First-principles data

| Formula | Space group | Theory | L* | CIELAB red-green coordinate a* | b* | C* |
|---|---|---|---|---|---|---|
| SrIr₃Zn₂ | No. 191 | r2SCAN | 87 | -3 | 4 | 5 |